La3 Si2 (P4/mbm)
functional: r2SCAN
theoretical density: 5.55 g/cm^3
E_compound − E_competing phases: 12 meV/atom
cohesion energy: 4.93 eV atom⁻¹
electronic density of states at the Fermi level N(EF): 0.80 per eV per atom
measured: density = 5.633 g/cm³ (X-ray)